Simulation summary

wurtsalt ZrZnN$_{2}$ in P3m1, #156 / Boltzmann equation in the hybrid HSE06 / relative weight of the Wigner coherence term in κ$_{lat}$ at 300 K (BTE with the HSE06 hybrid functional): 2.48 % / κ$_{ph}$ anisotropy ratio (max/min, 300 K, HSE06-BTE): 1.06 / lattice thermal conductivity along the least conductive direction at 300 K (BTE, HSE06): 8.90 W m-1 K-1 / avg. phonon linewidth/frequency (300 K, BTE, HSE06): 2.99 % / Tr(κ$_{ph}$)/3 at 300 K at the HSE06 level: 9.25 W m-1 K-1
TiCa$_{6}$O$_{8}$ in Fm$\bar{3}$m, #225 / Boltzmann equation in the hybrid HSE06 / relative weight of the Wigner coherence term in κ$_{lat}$ at 300 K (BTE with the HSE06 hybrid functional): 7.30 % / κ$_{ph}$ anisotropy ratio (max/min, 300 K, HSE06-BTE): 1.00 / lattice thermal conductivity along the least conductive direction at 300 K (BTE, HSE06): 7.55 W m-1 K-1 / avg. phonon linewidth/frequency (300 K, BTE, HSE06): 2.28 % / Tr(κ$_{ph}$)/3 at 300 K at the HSE06 level: 7.55 W m-1 K-1
AuLa$_{4}$Te$_{3}$ in Cmmm, #65 / Boltzmann equation in the hybrid HSE06 / relative weight of the Wigner coherence term in κ$_{lat}$ at 300 K (BTE with the HSE06 hybrid functional): 3.23 % / avg. phonon linewidth/frequency (300 K, BTE, HSE06): 0.79 %
CdCu$_{2}$SiSe$_{2}$S$_{2}$ in C2, #5 / Boltzmann equation in the hybrid HSE06 / relative weight of the Wigner coherence term in κ$_{lat}$ at 300 K (BTE with the HSE06 hybrid functional): 2.80 % / κ$_{ph}$ anisotropy ratio (max/min, 300 K, HSE06-BTE): 1.15 / lattice thermal conductivity along the least conductive direction at 300 K (BTE, HSE06): 3.23 W m-1 K-1 / avg. phonon linewidth/frequency (300 K, BTE, HSE06): 3.52 % / Tr(κ$_{ph}$)/3 at 300 K at the HSE06 level: 3.51 W m-1 K-1
Ga$_{2}$Si$_{2}$O$_{7}$ in P2$_{1}$/c, #14 / Boltzmann equation in the hybrid HSE06 / relative weight of the Wigner coherence term in κ$_{lat}$ at 300 K (BTE with the HSE06 hybrid functional): 3.61 % / κ$_{ph}$ anisotropy ratio (max/min, 300 K, HSE06-BTE): 1.29 / lattice thermal conductivity along the least conductive direction at 300 K (BTE, HSE06): 8.56 W m-1 K-1 / avg. phonon linewidth/frequency (300 K, BTE, HSE06): 1.52 % / Tr(κ$_{ph}$)/3 at 300 K at the HSE06 level: 10.08 W m-1 K-1
CuGeAsSe in R3m, #160 / Boltzmann equation in the hybrid HSE06 / relative weight of the Wigner coherence term in κ$_{lat}$ at 300 K (BTE with the HSE06 hybrid functional): 0.65 % / avg. phonon linewidth/frequency (300 K, BTE, HSE06): 1.90 %
ZrSi$_{2}$O$_{6}$ in C2/c, #15 / Boltzmann equation in the hybrid HSE06 / relative weight of the Wigner coherence term in κ$_{lat}$ at 300 K (BTE with the HSE06 hybrid functional): 3.36 % / κ$_{ph}$ anisotropy ratio (max/min, 300 K, HSE06-BTE): 1.59 / lattice thermal conductivity along the least conductive direction at 300 K (BTE, HSE06): 8.15 W m-1 K-1 / mean fractional phonon linewidth ⟨Γ/ω⟩ at T = 300 K from HSE06: 1.2 % / Tr(κ$_{ph}$)/3 at 300 K at the HSE06 level: 10.01 W m-1 K-1
AlIn$_{2}$N$_{3}$ in Cmc2$_{1}$, #36 / Boltzmann equation in the hybrid HSE06 / relative weight of the Wigner coherence term in κ$_{lat}$ at 300 K (BTE with the HSE06 hybrid functional): 0.16 % / κ$_{ph}$ anisotropy ratio (max/min, 300 K, HSE06-BTE): 1.18 / lattice thermal conductivity along the least conductive direction at 300 K (BTE, HSE06): 47.77 W m-1 K-1 / avg. phonon linewidth/frequency (300 K, BTE, HSE06): 0.36 % / Tr(κ$_{ph}$)/3 at 300 K at the HSE06 level: 52.81 W m-1 K-1
GaZrSe in P4/nmm / Boltzmann equation in the hybrid HSE06 / relative weight of the Wigner coherence term in κ$_{lat}$ at 300 K (BTE with the HSE06 hybrid functional): 3.00 % / avg. phonon linewidth/frequency (300 K, BTE, HSE06): 1.10 %
magnesite (MgCO$_{3}$) / Boltzmann equation in the hybrid HSE06 / relative weight of the Wigner coherence term in κ$_{lat}$ at 300 K (BTE with the HSE06 hybrid functional): 2.24 % / κ$_{ph}$ anisotropy ratio (max/min, 300 K, HSE06-BTE): 1.02 / lattice thermal conductivity along the least conductive direction at 300 K (BTE, HSE06): 14.97 W m-1 K-1 / avg. phonon linewidth/frequency (300 K, BTE, HSE06): 0.91 % / Tr(κ$_{ph}$)/3 at 300 K at the HSE06 level: 15.2 W m-1 K-1 [experiment: thermal conductivity = 5.83 W/(m K) (magnesite, polycrystal, 298 K, average over crystal orientations)]
ilmenite-type SnCaO$_{3}$ / Boltzmann equation in the hybrid HSE06 / relative weight of the Wigner coherence term in κ$_{lat}$ at 300 K (BTE with the HSE06 hybrid functional): 2.39 % / κ$_{ph}$ anisotropy ratio (max/min, 300 K, HSE06-BTE): 1.46 / lattice thermal conductivity along the least conductive direction at 300 K (BTE, HSE06): 9.14 W m-1 K-1 / avg. phonon linewidth/frequency (300 K, BTE, HSE06): 1.49 % / average lattice thermal conductivity at 300 K from the Boltzmann transport equation (HSE06): 11.95 W m-1 K-1 / directionally averaged HSE06 κ$_{L}$ at 300 K with 20 nm grains: 4.01 W m-1 K-1 [experiment: SnCaO3 (Pnma): thermal conductivity = 0.0327 W/(cm K) (318.7 K, specimen density 5.08 g/cm3, 0.57% water absorption)]
Ta$_{2}$Cu$_{3}$O$_{8}$ in P$\bar{1}$, #2 / Boltzmann equation in the hybrid HSE06 / relative weight of the Wigner coherence term in κ$_{lat}$ at 300 K (BTE with the HSE06 hybrid functional): 5.41 % / mean fractional phonon linewidth ⟨Γ/ω⟩ at T = 300 K from HSE06: 2.1 %
double perovskite ScCa$_{2}$SbO$_{6}$ / Boltzmann equation in the hybrid HSE06 / relative weight of the Wigner coherence term in κ$_{lat}$ at 300 K (BTE with the HSE06 hybrid functional): 8.08 % / κ$_{ph}$ anisotropy ratio (max/min, 300 K, HSE06-BTE): 1.09 / lattice thermal conductivity along the least conductive direction at 300 K (BTE, HSE06): 6.48 W m-1 K-1 / mean fractional phonon linewidth ⟨Γ/ω⟩ at T = 300 K from HSE06: 1.9 % / average lattice thermal conductivity at 300 K from the Boltzmann transport equation (HSE06): 6.70 W m-1 K-1
stannite Cu2ZnGeS4 in I-42m / Boltzmann equation in the hybrid HSE06 / relative weight of the Wigner coherence term in κ$_{lat}$ at 300 K (BTE with the HSE06 hybrid functional): 1.98 % / κ$_{ph}$ anisotropy ratio (max/min, 300 K, HSE06-BTE): 1.14 / lattice thermal conductivity along the least conductive direction at 300 K (BTE, HSE06): 7.40 W m-1 K-1 / avg. phonon linewidth/frequency (300 K, BTE, HSE06): 2.93 % / Tr(κ$_{ph}$)/3 at 300 K at the HSE06 level: 8.08 W m-1 K-1
CrCuTe$_{2}$ in R3m, #160 / Boltzmann equation in the hybrid HSE06 / relative weight of the Wigner coherence term in κ$_{lat}$ at 300 K (BTE with the HSE06 hybrid functional): 1.42 % / avg. phonon linewidth/frequency (300 K, BTE, HSE06): 2.44 %
Mn$_{4}$CaO$_{8}$ in P$\bar{1}$, #2 / Boltzmann equation in the hybrid HSE06 / relative weight of the Wigner coherence term in κ$_{lat}$ at 300 K (BTE with the HSE06 hybrid functional): 4.81 % / avg. phonon linewidth/frequency (300 K, BTE, HSE06): 1.65 %